the reactant complex of the gas-phase ligand exchange WH3Cl2 + AlH3 → WH4Cl + AlH2Cl, doublet / ωB97X-D3(BJ) / S_rel (298 K, 1 bar, separated reactants as zero): -138.6 J/(mol K) / bond length d_W–Al of the additional bond between the two reacting species: 2.67 Å / MBO of the extra W–Al bond between the two reactants: 0.55 / H–Al bond length for the shorter additional bond between the two reactants: 1.84 Å / bond order (Mayer) of the shorter extra hydrogen–aluminum bond joining the two reactants: 0.31 / H···Al separation in the longer of the additional bonds joining the reactants: 2.08 Å
nickel disilicide (space group Fm-3m, cubic), Ir-on-Si substitution (IrSi) / PBEsol on r2SCAN geometries (remark: not checked against measurements; may not be converged with the cell's size) / Ir impurity formation energy, referenced to bulk Ir and bulk Si: -0.52 eV
zirconium (space group P63/mmc, hexagonal), Cr interstitial defect (Cr_i) / RPBE on r2SCAN geometries (remark: not checked against measurements) / Cr defect formation energy (reference: elemental bulk Cr): 2.13 eV
HZO (space group Pc, monoclinic), W-on-Hf substitution (WHf), polar orthorhombic phase, Hf and Zr in alternate (001) planes, charge -1, spin 3/2, about C1 symmetry, nucleus: Zr with 7 O at 2.05 to 2.29 Å, 3.42 Å from the atom with the most spin / PBEsol on HSE06 geometries / atomic spin population (Voronoi partitioning): 0.025 electrons
a-InGaZnO (In:Ga:Zn = 2:1:3), Zn atom (bonded to 4 O; 3.69 Å from the defect) at interstitial H (charge -1; as a hydroxyl; nearest metals Zn at 2.5 Å, Zn at 2.6 Å, Zn at 2.6 Å, Ga at 2.7 Å and In at 2.7 Å) / HSE06 on r2SCAN geometries (remark: such values missed their lab check; a learned potential made the glass; it may ionize in a larger cell; metals trap two of the electrons, and in HSE06 such forms are almost never as stable as charge +1) / ⁶⁷Zn NQCC (C_Q): 12.9 MHz
HF-mediated Si–O bond scission in the SiO2 model cluster Si(OH)2F-OSi(OH)3 in water, plus 6 explicit H2O, etchant conc. 1 M, proceeding associatively on a path other than the lowest found / ωB97M-V/SMD//B3LYP-D4 (remark: this method missed its lab check) / activation free energy at 25 °C (largest rise from the reactants or any earlier minimum): 32.7 kJ mol⁻¹
adsorbed W(CO)6 on Si(110):H with every surface Si site bearing one H, intact molecule, surface coverage 0.80 nm^-2 / r2SCAN+rVV10 / nearest nonbonded approach of adsorbate O to surface Si: 3.52 Å
amorphous In-Ga-O with In:Ga = 2:1, O atom (bonded to 3 In and 1 Ga; 3.13 Å from the defect) at an O vacancy holding one H (charge +1; as H on metal; the missing O was bonded to 1 In and 2 Ga; nearest metals Ga at 1.9 Å, Ga at 2.5 Å, In at 2.6 Å, In at 2.9 Å and Ga at 3.6 Å) / HSE06 on r2SCAN geometries (remark: such values missed their lab check; a learned potential made the glass) / C_Q(¹⁷O): -1.75 MHz
amorphous In-Ga-O with In:Ga = 1:2, In atom (bonded to 6 O; to 5 O without the defect; 3.29 Å from the defect) at interstitial H (charge -1; as a hydroxyl; nearest metals Ga at 2.3 Å, Ga at 2.4 Å, Ga at 2.6 Å, Ga at 3.0 Å and In at 3.3 Å) / r2SCAN (remark: not checked against measurements; a learned potential made the glass; metals trap two of the electrons, and in HSE06 such forms are almost never as stable as charge +1; without the cell's charged background, about 0.2 eV higher per unit of positive charge; with the core hole its sign may differ) / initial-state In 1s binding energy relative to the average for indium in the defect-free film: 0.12 eV / initial-state In 1s core-level shift (CLS) from the same atom's binding energy in the pristine structure: -0.28 eV
amorphous In-Ga-O with In:Ga = 3:1, In atom (bonded to 5 O at 2.08 to 2.17 Å), quenched sample no. 6, free of defects / r2SCAN (remark: such values missed their lab check, which had only other elements; a learned potential made the glass) / indium-115 quadrupolar coupling C_Q: 251 MHz / asymmetry ηQ of the quadrupole coupling tensor: 0.38
a-InGaZnO (In:Ga:Zn = 2:3:1), Ga atom (neighbours O at 1.88, 1.91, 1.98 and 2.06 Å; H at 1.70 Å; nearest metal Ga at 3.25 Å; 1.7 Å from the defect) at interstitial H (charge -1; as H on metal; nearest metals Ga at 1.7 Å, In at 2.2 Å, Ga at 2.8 Å, Zn at 2.9 Å and In at 3.0 Å) / HSE06 ΔSCF on r2SCAN geometries (remark: not checked against measurements; a learned potential made the glass; usually not the lowest form at this charge; includes a lasting rearrangement of the glass; without the cell's charged background, about 0.2 eV higher per unit of positive charge) / Ga 2p core-level shift (CLS) from the mean Ga binding energy in the pristine film: -0.17 eV
the reactant complex of the gas-phase protolysis BBr3 + (CH3)2NNH2 → BBr2NHN(CH3)2 + HBr, singlet / ωB97X-D3(BJ) / length of the B–Br bond that is cleaved in the reaction: 2.00 Å / Mayer bond index of the B-Br bond that the reaction cleaves: 1.13 / length of the H–N bond that is cleaved in the reaction: 1.02 Å / Mayer bond index of the H-N bond that the reaction cleaves: 0.96 / r_B–N (bond formed during the reaction): 1.64 Å / Mayer bond order of the B–N bond formed in the reaction: 0.89